Computed values

| Crystal | Space group | Case | experimental value | Method | Remark | Result |
|---|---|---|---|---|---|---|
| Ge2CSn3Si2 | Cm | - | - | GFN1-xTB (tight binding) | - | Hill-averaged shear modulus GH 30.00 GPa; modulus of elasticity (Hill average) 80.26 GPa; max. Γ phonon freq. (computed cell) 768.1 cm^-1; Poisson's ratio from the Hill-averaged bulk and shear moduli 0.338; Vickers hardness predicted by an empirical model 4.529 GPa; vL (polycrystal) 4.771 km s⁻¹ |
| In4Al4As5PSb2 | P1 | - | - | SevenNet-l3i5+D3(BJ) (machine-learned potential) | - | K0 59 GPa |
| Y2NiGe6 | Amm2 | (010) surface, 5.9 Å film | - | DFT-PBEsol | - | work function φ 4.24 eV |
| TlSe-type InGaTe2 | - | Ta_In center, 1 in 8 | - | DFT (r2SCAN) | - | lattice parameter along the a axis 8.230 Å; c lattice constant 6.919 Å |
| (100) FePt surface | C2/m | 17.3 Å film | - | DFT (LDA) | doubtful: it includes the strain energy of another functional's geometry | E_surf 2.25 J/m^2 |
| Zr8Cu | I4/mmm | - | - | PET-MAD-S 1.6 (machine-learned potential) | doubtful: it relaxed to a cell whose proportions differ from the given one's by over 8% | Hill-averaged shear modulus GH 22.19 GPa; modulus of elasticity (Hill average) 61.04 GPa; c11 112.3 GPa; c12 68.17 GPa; c13 73.65 GPa; c33 85.38 GPa |
| Zn2CdO3 | Cmc2_1 | - | - | DFT (r2SCAN) | - | calculated density 6.152 g/cc; average nearest-neighbour interatomic distance 2.005 Å; lattice parameter along the a axis 10.12 Å; b 5.832 Å; c lattice constant 5.327 Å; average distance from Zn to its 4 nearest neighbors 1.971 Å |
| beta-BeO | - | Cd_Be center, 1 in 32 | - | hybrid DFT (HSE06) | - | lattice parameter along the a axis 4.648 Å; c lattice constant 2.709 Å; average of the 4 shortest interatomic distances from the doping site 2.055 Å; lattice volume change on a per-atom basis 3.399 % |
| TeSO4 | Ima2 | - | - | DFT (r2SCAN) | - | lattice parameter along the a axis 6.573 Å; b 12.23 Å; c lattice constant 4.443 Å; calculated density 4.159 g/cc; average nearest-neighbour interatomic distance 1.660 Å; average distance from S to its 3 nearest neighbors 1.547 Å |
| Rh2Ni | Pmmn | - | - | DFT-PBEsol | - | density of states within about 0.2 eV of the Fermi energy 1.602 states/eV per atom; spin polarization P close to the Fermi level -7.22 %; Hill-averaged shear modulus GH 128.1 GPa; modulus of elasticity (Hill average) 331.3 GPa; largest local spin magnetic moment μ_spin 0.471 Bohr magnetons; Poisson's ratio from the Hill-averaged bulk and shear moduli 0.293 |
| Y2RuFe3 | P63/mmc | Hf substituting for Y, 1 in 12 | - | PBEsol+DMFT | - | largest lasting magnetic moment of any d shell in the paramagnetic regime 1.328 Bohr magnetons; max. instantaneous d moment 2.173 Bohr magnetons |
| RbMg4Sb3 | R-3m | Bi_Mg center (4-fold site), 1 in 16 | - | MS0 | - | net spin magnetisation per cell 0.998 Bohr magnetons; largest local spin magnetic moment μ_spin 0.166 Bohr magnetons |
| (111) Mg2Sc6O surface | Fm-3m | 15.6 Å film | - | MACE-MPA-0 (machine-learned potential) | - | E_surf 1.20 J/m^2 |
| LiNbOsSn | F-43m | - | - | hybrid DFT (HSE06) | doubtful: it includes the strain energy of another functional's geometry | enthalpy of formation -0.43 eV per atom |
| (110) InSn surface | I4_1/amd | 5.1 Å film | bulk InSn (phase not stated): band gap 0 eV (a metal, no gap) | hybrid DFT (HSE06) | - | calculated band gap 0.00 eV |
| ZrVO4 | C2/m | neutral Vac_Zr center, 36-atom cell | - | PBE0 | - | calculated widest band gap in the vicinity of the Fermi level 3.063 eV; calculated electronic gap between occupied and empty levels 3.063 eV; net spin magnetisation per cell 2 Bohr magnetons; largest local spin magnetic moment μ_spin 0.782 Bohr magnetons |
| GaTaO4 | I4_1md | - | - | DFT (r2SCAN) | - | lattice parameter along the a axis 6.559 Å; c lattice constant 6.051 Å |
| Ir2I5Br | Cm | - | - | hybrid DFT (HSE06) | doubtful | mh* (harmonic average over directions) 1.698 mₑ |
| CaAg2GaS4 | I-42m | (100) surface, 16.9 Å film | - | DFT (r2SCAN) | - | E_surf 0.42 J/m^2 |
| MgCd3Sn2O8 | Pm | - | - | DFT-PBEsol | doubtful | orientationally averaged electronic relative permittivity εr,∞ 4.997; orientationally averaged refractive index in the long-wavelength limit 2.236 |
| GaS2 | P-1 | - | - | rVV10 | - | calculated widest band gap in the vicinity of the Fermi level 0.868 eV; calculated electronic gap between occupied and empty levels 0.868 eV |
| La4GaSb | C2/c | - | - | DFT-PBEsol | without LO-TO splitting | highest phonon wavenumber at q = 0 (without LO–TO splitting) 155 cm^-1 |
| (100) Cu2SnS3 surface | Cmc2_1 | 11.4 Å film | - | MS1 | - | conduction band minimum below the vacuum level 4.44 eV |
| ScAgGe | P-62m | - | - | optB86b-vdW | - | density of states within about 0.4 eV of the Fermi energy 0.259 states/eV per atom |